First-principles data

Compound; Space group; Case; Method; Remark; Result; experiment
Y3Ga; #65; -; PET-MAD-S 1.6 (machine-learned potential); -; "shear modulus (Hill average) 24.30 GPa; Young's modulus (Hill average) 62.36 GPa; Poisson's ratio (Hill average) 0.283; longitudinal speed of sound in a polycrystal 4.036 km/s; transverse speed of sound in a polycrystal 2.220 km/s; elastic Debye temperature 241.7 K"; -
Bi2TeSe2; #8; -; SCAN+rVV10; -; energy of formation -0.24 eV per atom; Bi2TeSe2 (R-3m): formation enthalpy -128 kJ/mol
TaCoAl2 (110); #123; 8.0 Å film; GGA-PBEsol; -; work function 4.48 eV; -
CsAlTe2; C2/c; (001) surface, 11.9 Å film; BLYP; -; computed band gap 2.43 eV; -
ordered Hg0.25Zn0.75Te; #8; -; HSE06; -; computed band gap 1.41 eV; -
FePtCu2; #119; -; vdW-DF-C09; -; computed band gap 0.00 eV; -
FeN2; Pnnm; -; HSE06; -; density of states within about 0.2 eV of the Fermi level 0.149 states/eV per atom; -
SrLaCoH6; F-43m; (110) surface, 5.1 Å film; r²SCAN; doubtful; work function 2.86 eV; -